## P diffusion in bulk Mo
r2SCAN results
remark: this method missed its lab check
migration barrier of the pair of substitutional P and a vacancy on Mo sites: 1.37 eV
migration barrier of the P interstitial or interstitialcy: 0.38 eV